DFT results

formula; symmetry; functional; result
Y2TiO5; Cmcm; B3LYP; calculated minimum direct energy gap 5.135 eV
MoW2NbC4; Pmm2; WC; V/N 10.6 Å³/atom